Simulation summary

Mn$_{3}$Ir$_{9}$B$_{4}$ (manganese iridium boride) (No. 160)
functional: DFT (r2SCAN)
heat of formation: -0.31 eV atom⁻¹

Ba$_{6}$Hf$_{3}$TaMoTcO$_{18}$ (No. 6)
functional: DFT (r2SCAN)
net spin moment: 0.00 μ_B/atom